Calculated properties

When monoclinic Mg3N6Sc2U (C2/m) is calculated with r2SCAN, the E above hull is 31 meV/atom, the cohesive energy Ec is 5.52 eV atom⁻¹, the D_calc is 5.81 g/cm^3 and the formation enthalpy with spin-orbit coupling is -1.593 eV atom⁻¹.